DFT results

## Zn2HgBiI3 [Pm]
DFT-PBEsol results
electron effective mass: 0.08 electron masses